transition-state theory on RPBE//r²SCAN+rVV10 predicts that the etch step (*Si)Si(OH)3 + H2O2(g) → *Si(OH) + Si(OH)4(g) (H2O2 breaking the last Si-Si back bond; once the site has reacted with 2 H2O) on Si(100)-(2×1), with one H on each dimer atom (1.18 nm² cell) (remark: r2SCAN+rVV10 missed its lab check on barriers; a lower path may exist) has a log10 of the gas-surface reaction rate per open site in s⁻¹ at 1 Torr and 25 °C, gas phase as the initial state of -15.0, a log10 of the gas-surface reaction rate per open site in s⁻¹ at 1 Torr and 250 °C, gas phase as the initial state of -8.2 and a log10 of the gas-surface reaction rate per open site in s⁻¹ at 1 Torr and 600 °C, gas phase as the initial state of -4.4.